First-principles data

Q: What does PBE give for cubic Al2AuCo [Fm-3m]?
A: The calculated band gap is 0.00 eV.

Q: What does PBEsol give for HfRuPtSi2 [I-4m2]?
A: The density of states within about 0.2 eV of the Fermi level is 0.357 states/eV per atom, the shear modulus (Hill average) is 95.09 GPa, the Young's modulus (Hill average) is 248.5 GPa, the elastic constant C11 is 327.4 GPa, the elastic constant C12 is 164.3 GPa and the elastic constant C13 is 140.9 GPa.

Experiment gives Rb (Im-3m) a plasma energy of 3.65 eV (from optical plasma edge, core polarisation neglected).
Q: What does PBE give for bcc Rb?
A: The density of states within about 0.2 eV of the Fermi level is 0.755 states/eV per atom, the mean Fermi velocity is 8.191 10⁵ m/s, the Drude plasma energy (mean over directions) is 4.351 eV and the resistivity times mean free path, ρλ (mean over directions) is 22.19 10⁻¹⁶ Ω m².

Q: What does WC give for wurtzite BP [P63mc]?
A: The hole mass (harmonic mean over directions) is 0.365 m_e.